## rhombohedral RhTh$_{2}$Br$_{2}$ (space group R$\bar{3}$m, #166)
r2SCAN+rVV10 results
density of states at the Fermi energy including spin-orbit interaction: 0.63 per eV per atom

## rhombohedral SrTc$_{2}$O$_{8}$ (space group R$\bar{3}$, #148)
DFT-r2SCAN results
conduction-band effective mass: 3.20 m_e

## tetragonal ZrNb$_{2}$Ga$_{2}$ (space group P4/mbm, #127)
DFT-r2SCAN results
shortest Ga–Ga bond length: 2.48 angstrom
d$_{NN}$(Nb–Ga): 2.68 angstrom
d$_{NN}$(Zr–Ga): 2.81 angstrom

## tetragonal ScPdIn$_{2}$ (space group I4/mmm, #139)
DFT-r2SCAN results
electric field gradient (EFG) V$_{zz}$ at scandium nuclei: 0.06 ×10²¹ V/m²
asymmetry parameter of the electric field gradient at Sc: 0.00
unsigned quadrupole coupling constant (QCC) of Sc: 0.299 MHz
highest pure quadrupole resonance frequency of scandium: 0.064 MHz
electric field gradient (EFG) V$_{zz}$ at palladium nuclei: 1.98 ×10²¹ V/m²
asymmetry parameter of the electric field gradient at Pd: 0.00

## rhombohedral Ba$_{3}$As$_{2}$S$_{8}$ (space group R$\bar{3}$m, #166)
r2SCAN+rVV10 results
electric field gradient (EFG) V$_{zz}$ at arsenic nuclei: -0.47 ×10²¹ V/m²
asymmetry parameter of the electric field gradient at As: 0.00
unsigned quadrupole coupling constant (QCC) of As: 3.56 MHz
highest pure quadrupole resonance frequency of arsenic: 1.78 MHz

## cubic MgTaFe$_{4}$ (space group F$\bar{4}$3m, #216)
DFT-r2SCAN results
magnetization: 1.04 T
degree of spin polarisation at the Fermi energy: 49 %

## cubic Ti$_{2}$MnCu (space group Fm$\bar{3}$m, #225)
DFT-r2SCAN results
free-carrier plasma frequency: 4.26 eV
r.m.s. Fermi speed: 3.27 ×10⁵ m/s
product of electrical resistivity ρ and carrier mean free path λ: 9.10 ×10⁻¹⁶ Ω m²

## monoclinic Sr$_{2}$Pd$_{2}$In$_{3}$ (space group C2/m, #12)
DFT-r2SCAN results
optical absorption per unit volume of a small spherical particle in water between 400 and 700 nm: 25 μm²/μm³
optical absorption per unit volume of a small spherical particle in water between 700 and 1350 nm: 6.4 μm²/μm³

## monoclinic Pd$_{5}$S$_{2}$ (space group C2/c, #15)
DFT-r2SCAN results
ΔE$_{f}$: -0.24 eV/atom

## hexagonal Li$_{2}$B$_{10}$H$_{10}$ (space group P6$_{4}$22, #181)
DFT-r2SCAN results
effective mass of electrons in the (001) plane: 2.9 m_e
electron effective mass along c: 3.8 m_e

## NbCrMnAl (space group F-43m)
DFT-r2SCAN results
second-order elastic constant C$_{11}$: 297 GPa
second-order elastic constant C$_{12}$: 115 GPa
second-order elastic constant C$_{44}$: 121 GPa

## triclinic C$_{16}$H$_{16}$N$_{2}$S$_{2}$ (space group P$\bar{1}$, #2)
r2SCAN+rVV10 results
E(VB) − E(VB−1): 0.00 eV

## cubic Ba$_{4}$SrPa$_{3}$O$_{12}$ (space group Im$\bar{3}$m, #229)
DFT-r2SCAN results
average Ba Bader charge: 1.60 e
average Sr Bader charge: 1.58 e
average Pa Bader charge: 2.79 e
average O Bader charge: -1.36 e

## hexagonal K$_{3}$EuSi$_{2}$O$_{7}$ (space group P6$_{3}$/mmc, #194)
DFT-r2SCAN results
density of states effective mass for electrons: 4.3 m_e
effective density of states at the conduction band edge at 300 K: 2.2e+20 cm⁻³
ΔE to next CB (same spin): 0.00 eV
ΔE from CBM to opposite-spin CBM: 3.21 eV
hole mass: 13 m_e
density of states effective mass of holes: 10 m_e

## monoclinic CaMn$_{3}$(P$_{2}$O$_{7}$)$_{2}$ (space group P2$_{1}$/c, #14)
DFT-HSE06 results
largest sphere-integrated Mn moment magnitude: 4.28 μ_B

## tetragonal MgMnAu$_{2}$ (space group P4/mmm, #123)
DFT-r2SCAN results
Mn magnetic moment: 4.23 μ_B
Au magnetic moment: 0.05 μ_B

## rhombohedral MgMnCr$_{2}$Se$_{6}$ (space group R3, #146)
DFT-HSE06 results
computed VBM–CBM gap: 0.00 eV

## Y2Au4ZnSi3 (space group P-4m2)
DFT-r2SCAN results
Bader volume averaged over Y sites: 15.8 Å^3
Bader volume averaged over Au sites: 23.8 Å^3
Bader volume averaged over Zn sites: 13.4 Å^3
Bader volume averaged over Si sites: 15.2 Å^3

## TlV3O6(SeO3)2 (space group P63)
r2SCAN shifted to the HSE06 gap results
photon energy hν at the 1 per micron onset of direct absorption: 4.08 eV
computed absorption edge offset above E$_{g}$: 0.09 eV
photon energy hν at the 10 per micron onset of direct absorption: 4.39 eV
direct contribution to the absorption coefficient at 589 nm: 0.00 per μm
ideal solar cell efficiency for a 0.5 μm thick absorber with direct absorption only: 0.0 %

## Ca4RuO6 (space group R-3c)
DFT-r2SCAN results
pressure derivative of the band gap: -12.0 meV/GPa
computed band gap volume deformation potential: 1.41 eV
computed logarithmic volume derivative of the minimum direct bandgap: 1.33 eV
volume dependence of the magnetic moment, ∂ln m/∂ln V: 0.14
B: 117 GPa

## monoclinic CsNa$_{2}$HgF$_{6}$ (space group C2/m, #12)
DFT-HSE06 results
largest sphere-integrated Hg moment magnitude: 0.36 μ_B
largest sphere-integrated F moment magnitude: 0.17 μ_B

## tetragonal Sr$_{2}$Rh$_{4}$PtSn$_{3}$ (space group P$\bar{4}$m2, #115)
DFT-r2SCAN results
ħω_p (intraband, unscreened): 2.76 eV
minimum unscreened plasma energy over polarizations: 2.69 eV
lowest plasmon excitation energy: 12.74 eV
−ε′/ε″ (633 nm): 0.21
solar-weighted absorptance of an optically thick sample: 42 %
T$_{lum}$ (film thickness 10 nm): 31 %

## rhombohedral Sc$_{4}$Mg$_{3}$In (space group R$\bar{3}$m, #166)
DFT-r2SCAN results
CIE L*: 79
CIE a*: -2
b* (CIELAB color): 2
CIE 1976 a,b chroma: 3

## orthorhombic RbNb$_{3}$O$_{6}$(TeO$_{3}$)$_{2}$ (space group Pbcm, #57)
DFT-r2SCAN results
E(VB) − E(VB−1): 0.00 eV